At the r2SCAN+rVV10 level, neutral antisite Al on the Pt sublattice in rhombohedral RuCo2PtAl4 (R-3m, rhombohedral) (32-atom supercell, referenced to the pure elements) shows an energy of formation of 2.36 eV.
According to MS-B86bl, a neutral Ni vacancy defect (16-fold site) in tetragonal MgNi3 (P-4m2, tetragonal) (Mg-rich limit, 24-atom supercell) (remark: doubtful: it includes the strain energy of another functional's geometry) has an energy of formation of 1.05 eV.